Q: What does optB88-vdW give for Zr substituting for Pt in PtS (P42/mmc) (1 in 16) (remark: doubtful: it includes the strain energy of another functional's geometry)?
A: The ΔE_sub is -1.74 eV.